{"formula": "L12 PtAu3", "xc": "PBEsol", "a [Å]": 4.037, "ρ [g/cm^3]": 19.84, "mean nearest-neighbor separation [Å]": 2.855, "minimum nearest-neighbour distance [Å]": 2.855}
{"formula": "NiAs-type nickel(II) telluride", "case": "cobalt dopant on a nickel site, under +0.5% of biaxial strain in the (0001) plane, 1 in 16", "xc": "PET-OMat-S (machine-learned potential)", "substitutional energy [eV]": 0.24}